DFT results

formula, symmetry, method, states at the Fermi level [per eV per atom]
Cs4AuSe, I41/amd, DFT (r2SCAN), 0.48
ZnCo2La6, Immm, DFT (r2SCAN), 0.86
spinel MnYb2S4, -, DFT (r2SCAN), 0.73
AlMgBaSi2, I-4m2, DFT (r2SCAN), 0.39
Bi3Au2Ag4, C2/m, DFT (r2SCAN), 0.37
CuRhZr4, P4/mmm, DFT (r2SCAN), 0.61
Mg2AgZnGa, P21/m, DFT (r2SCAN), 0.26
SnGa8Ag6, R-3, DFT (r2SCAN), 0.36
Sr3Co4Sn4, I-43m, DFT (r2SCAN), 0.47
Ni4ScGe2, P4_2/mnm, DFT (r2SCAN), 0.89
Sr3Pt4Zn4, Immm, DFT (r2SCAN), 0.37
RhTcLaSi2, I-4m2, DFT (r2SCAN), 0.46